Simulation summary

At the r2SCAN+rVV10 level, a shorted capacitor of polar (Pca21) Hf0.5Zr0.5O2 (111) between Pt(111) electrodes (10 cation planes thick, ordered alloy, fcc Pt strained to fit the film, abrupt single-domain model, polarization counted from cubic fluorite, at the interface that the polarization points away from) (remark: not checked against measurements; an electrode reconstructed) shows an areal density of contacts between oxygen in the film and platinum in the electrode of 6.6 per nm², a d$_{min}$(O_film–Pt_electrode) of 2.02 Å, a mean contact distance between the film's oxygen and the electrode's platinum atoms of 2.10 Å, an areal density of contacts between hafnium in the film and platinum in the electrode of 13.3 per nm², a d$_{min}$(Hf_film–Pt_electrode) of 3.05 Å and a mean contact distance between the film's hafnium and the electrode's platinum atoms of 3.45 Å.
According to RPBE//r2SCAN+rVV10, the ligand transfer Cl* + Al(CH3)3 → CH3* + AlCl(CH3)2, which hands CH3 to a top Cu atom (originally bonded to 3 Cl) on (110) surface of CuCl (1.60 nm² cell) (remark: not checked against measurements; the whole slab distorted, so it may not be the real surface) has an energy of the lowest-energy bound state located relative to the separated reactants of 0.17 eV.
According to r2SCAN+rVV10, a bilayer of GaSe-type Ga2SSe (Se-Ga-Ga-S from the bottom) on ZrS2 sliding from AbC AccA to AbC BaaB stacking (sites lettered from the bottom, anions in capitals, strained to a common lattice) (remark: not checked against measurements; the shear stress is rough) has a critical interlayer shear stress to slide out of AbC AccA stacking of 338 MPa.
According to HISS, an H interstitial defect near the Si$_3$N$_4$–GaN(1$\bar{1}$00) interface (4.6 Å into the amorphous Si3N4 from interface 2, bonded to 1 N at charge +1, bonded to 1 Si at charge -1) (remark: one site in one model; one charge is only metastable; the same calculation in HSE06 missed its lab check) has a thermodynamic charge-state transition energy (+1/0) from the valence band top of GaN of 6.67 eV and a thermodynamic charge-state transition energy (+1/-1) from the valence band top of GaN of 4.30 eV.
At the r2SCAN+rVV10//rev-vdW-DF2 level, dissociation of adsorbed SiH$_2$I$_2$ into adsorbed SiH$_2$I and adsorbed I on Ni-terminated δ-Ni$_2$Si(100), axes ordered b < a < c, at a CH$_2$CHCH$_2$ precoverage of 2.9 nm⁻² (1.05 nm² cell) (remark: the same calculation in rev-vdW-DF2 missed its lab check on clean surfaces' barriers; the barrier may be too high, as the path starts above the reactants' lowest state; the saddle has no imaginary mode on a rigid slab; the layer rearranges into a higher form than its reference, and a lower one may exist; the barrier may be too low, as DFT didn't follow the whole path) shows an apparent activation energy relative to the gas-phase reactant of -0.79 eV and a transition-state destabilisation relative to the clean surface, both energies referenced to the gas (positive = less stable) of 1.72 eV.
At the r2SCAN level, interfacial O in the Cu(111)/Si$_3$N$_4$(0001) coincidence interface (beta polymorph of Si$_3$N$_4$) (one solute atom per 0.50 nm², matched at 9:1 surface cells, rotated by 0°, Si3N4 strained by -0.3% and -0.3%) (remark: this method missed its lab check; an idealized interface, with no sites tried inside the Si3N4; the fracture surfaces are metastable; the conductor would break within itself first; includes a transfer of charge that parted faces wouldn't have) shows a change in ideal work of separation per segregant atom, Rice-Wang thermodynamic model, segregant on the Si$_3$N$_4$ fracture surface (negative if embrittling) of 1.72 eV and a change in work of separation per unit area, solute on the Si$_3$N$_4$ fracture surface of 0.55 J/m2.
According to PBEsol, Co_6 cluster on the clean RuAl(110) surface (lowest form found, unreacted with the surface) (remark: the same calculation in r2SCAN+rVV10 missed its lab check) has an energy per atom to break the cluster up completely into isolated adatoms on the surface of 0.36 eV, a dissociation energy for loss of one atom as an isolated adatom of 0.55 eV, an energy per atom relative to the bulk metal of 0.74 eV, a binding energy per atom relative to free atoms (positive = bound) of 5.08 eV and a fragmentation energy, N → 3 + 3 atoms, both fragments adsorbed of 1.37 eV.
At the r2SCAN level, a Zn atom (bonded to 3 O; to 4 O without the defect; 1.63 Å from the defect) at an O vacancy (charge 0; the missing O was bonded to 4 Zn; nearest metals Zn at 1.4 Å, Zn at 1.6 Å, Zn at 1.7 Å, Zn at 2.3 Å and Zn at 3.1 Å) in a-InZnO (In:Zn = 1:2) (remark: such values missed their lab check; a learned potential made the glass) shows a C_Q(⁶⁷Zn) of -14.2 MHz and an electric field gradient asymmetry parameter of 0.56.
According to ωB97M-V/SMD//B3LYP-D4, the intermediate in the aqueous cleavage of the Si-O bond of Si(CH3)(OH)2-OSi(OH)3 (a cluster model of a low-k organosilicate) by water (helped by NH3) (3 further explicit waters, etchant at 1 mol/L, associative path; at this point: adduct) has a WBI(Si–O_leaving) of 0.65, an IAO net charge q(Si) of the central atom of 1.77 e and an IAO charge q(O) of the leaving atom of -1.02 e.
At the rev-vdW-DF2//r2SCAN+rVV10 level, the ligand transfer F* + SOCl2 → Cl* + SOFCl, which hands Cl to a top Sc atom (originally bonded to 5 F) on ScF$_3$(100), fivefold site (1.62 nm² cell) (remark: not checked against measurements) shows an energy of adsorption before the reaction step (negative if bound) of -0.97 eV, an E$_{rxn}$, isolated reactants to isolated products of 0.15 eV, a ΔE from separated reactants to adsorbed products, prior to desorption of -0.46 eV and an E$_{des}$(product) of 0.61 eV.
At the r2SCAN-D4/SMD//B3LYP-D4 level, hydrolysis of the Si–N bond in the silicon nitride cluster model SiF$_3$-NHSiH$_3$ by water in aqueous solution (6 further explicit waters, in pure water, associative path) (remark: this method missed its lab check; the change with temperature is unreliable; rough, as its top isn't a saddle; ωB97M-V's Si-N barriers are far below those from measured etch rates) shows a log10 of the reaction rate per bond in 1/s from the Eyring equation for pure water at 80 °C of 8.1 and a log10 of the reaction rate per bond in 1/s from the Eyring equation for pure water at 160 °C of 7.7.
According to RPBE on r2SCAN+rVV10 geometries, a shorted capacitor of polar (Pca21) Hf0.5Zr0.5O2 (111) between Rh(111) electrodes (6 cation planes thick, ordered alloy, fcc Rh strained to fit the film, abrupt single-domain model, polarization counted from cubic fluorite, with 1/2 O added for each outermost cation at its top interface, polarized toward the top interface) (remark: the same calculation in HSE06 missed its lab check) has an electron injection barrier at the electrode from which the polarization points away of 1.98 eV, an electron SBH at the interface on the head side of the polarization vector of 2.56 eV, a hole barrier height for polarization directed away from the interface of 2.18 eV and a hole injection barrier at the electrode to which the polarization points of 1.59 eV.
According to HSE06 on r2SCAN geometries, an O atom (bonded to 1 Ga and 2 Zn at 1.81 to 1.97 Å) in a-GaZnO (Ga:Zn = 1:2) (defect-free, quenched sample 4) (remark: such values missed their lab check; a learned potential made the glass) has a ¹⁷O quadrupolar coupling constant C_Q of 5.30 MHz.
According to r2SCAN+rVV10, the reaction N-AlMeCl* + NH2 → N-AlCl(NH2)* + Me (ligand's substitution by a radical; following N-H* + AlMe2Cl → N-AlMeCl* + CH4; the grafted Al is bonded to one N and one NH2 of the surface) on AlN(10$\bar{1}$0) passivated with one NH$_2$ group per top-layer Al and one H atom per top-layer N (0.93 nm² cell) (remark: not checked against measurements; no other adsorption site was searched) has an energy change on reactant adsorption (adsorbed minus separated) of -0.22 eV.
According to rev-vdW-DF2, atomic I on IrSi(011), Si termination, axis convention b < a < c, precovered by 8.9 Cl per nm² (1.57 nm² cell) has a q$_{ads}$ (Bader) of 0.10 e, a work-function difference between the surface with and without the adsorbate of -0.13 eV and a harmonic ν$_{max}$ of the adsorbate of 141 cm-1.
According to r2SCAN+rVV10, Zr(NMe2)4 adsorbed on hydroxylated β-Ga2O3(010), with 5.8 terminal OH and 5.8 bridging OH per nm² (coverage 0.73 per nm², intact) (remark: not checked against measurements; at best metastable, as a reacted form is lower in r2SCAN+rVV10) has an adsorption energy (negative if bound) of -1.92 eV.
According to rev-vdW-DF2, CH$_3$CH$_2$CH$_2$(ads) → CH$_3$CHCH$_2$(ads) + H(ads) on Ti$_5$Si$_3$(0001) with mixed Si/Ti termination (remark: the program warned about an electronic state) has a length of the breaking C-H bond in the transition state of 1.77 Å, a TS imaginary mode frequency with a frozen slab (absolute value) of 368 cm-1, a Q$_{ads}$^TS (Bader, net) of -1.17 e and a zero-point energy contribution to the forward activation barrier of -0.18 eV.
According to HSE06, Ta on Al's site in α-Al2O3 (R-3c) (charge -1, spin 3/2, about C3 symmetry, nucleus: Al with 6 O at 1.84 to 2.01 Å, 3.51 Å from the atom with the most spin, mean of 3 alike) (remark: the isotropic part lacks core polarization) has a smallest-magnitude principal component of A(²⁷Al) of 7.57 MHz, an aluminum-27 A-tensor principal value ranked second by magnitude of 7.67 MHz and a ²⁷Al principal hyperfine constant A$_{ii}$ (largest in magnitude) of 9.65 MHz.
At the ωB97M-V//ωB97X-D3(BJ) level, the gas-phase abstraction SiH(N(CH3)2)3 + NH2 → SiH(N(CH2)(CH3))(N(CH3)2)2 + NH3 shows an Eckart transmission coefficient for the highest-energy transition state at 100 °C of 2, an Eckart transmission coefficient for the highest-energy transition state at 200 °C of 1.5, an Eckart transmission coefficient for the highest-energy transition state at 300 °C of 1.3 and an Eckart transmission coefficient for the highest-energy transition state at 400 °C of 1.2.
According to PBEsol + Landauer transport, S at the (11$\bar{2}$4)[1$\bar{1}$00] symmetric tilt grain boundary in hcp Ru (interstitial, 1.55 solute atoms per nm²) (remark: the same calculation in r2SCAN missed its lab check on pure metals' clean boundaries; may not be converged) has a segregation-induced change in GB specific resistance of -0.076 fΩ m², an AR of 0.666 fΩ m², a mean electron reflection probability of 53.9 % and a Landauer conductance divided by cross-sectional area of 0.8103 ×10¹⁵ S/m².
At the HSE06 level, a pair made of substitutional carbon on the oxygen site and a potassium interstitial in quartz (SiO$_2$) (P3$_2$21, #154) (charge 0, spin 1/2, about C1 symmetry, nucleus: O with 2 Si at 1.61 Å, 2.74 Å from the atom with the most spin) shows a ¹⁷O HFC principal value A$_{ii}$ (lowest in magnitude) of -4.07 MHz, a ¹⁷O A-tensor eigenvalue of intermediate magnitude of -4.35 MHz, a largest-magnitude principal value of the ¹⁷O hyperfine tensor of -8.80 MHz and a core-polarization contribution to the ¹⁷O isotropic hyperfine coupling constant of 0.88 MHz.
At the r2SCAN level, an O atom (bonded to 3 Ga; 2.42 Å from the defect) (the lower in shift of 2 such) at an O vacancy with two H 4.2 and 7.2 Å away (charge +2; as one H on metal and a hydroxyl; the missing O was bonded to 3 Ga; the metals nearest to the vacant site are Ga at 1.9 Å, Ga at 2.2 Å, Ga at 2.3 Å, Ga at 3.0 Å and Ga at 3.0 Å) in a-InGaO (In:Ga = 1:5) (remark: not checked against measurements; a learned potential made the glass; without the cell's charged background, about 0.2 eV higher per unit of positive charge; with the core hole its sign may differ) shows an O 1s binding energy shift in the initial-state approximation, relative to the O mean in the pristine film of 0.08 eV and an O 1s BE shift (initial state only, same atom, defective minus pristine) of -0.60 eV.
At the RPBE level, diffusion of the Si vacancy along the coincidence interface of tetragonal MoSi2(110) with N-terminated WC-type TaN(0001) (matched at 4:9 surface cells, rotated by 0.1°, TaN strained by 2.8% and 2.5%) (remark: the same calculation in r2SCAN missed its lab check; an idealized interface) shows a migration barrier in the easiest direction minus the bulk's, plus the segregation energy of -0.26 eV.
At the r2SCAN molecular dynamics level, the recoil ejection of O from the surface of Si0.5Ge0.5(100)-(2×1), with one H on each dimer atom, then modified (added O: 6.5 per nm²) (kick along the outward normal to the O atom, which has 1 O-Ge and 1 O-Si bonds to the surface and lies 1.23 Å below the highest atom, 1.22 nm² cell at 0 K, one trajectory after a recoil of 11.4 eV) shows a normal kinetic energy of the O atom at 4.67 fs of 10.26 eV, a normal kinetic energy of the O atom at 9.81 fs of 7.53 eV, a normal kinetic energy of the O atom at 14.9 fs of 5.12 eV, a normal kinetic energy of the O atom at 22.41 fs of 3.06 eV, a normal kinetic energy of the O atom at 31.24 fs of 1.86 eV and a normal kinetic energy of the O atom at 44.22 fs of 0.82 eV.